Computed values

Within PBEsol, CuAgMnSbS4 (I-4) (remark: doubtful: the cell and its end members may not have kept one structure) is found to have a mixing energy relative to Cu2MnSbS4 and Ag2MnSbS4 in the I-42m structure of -4.623 meV per atom.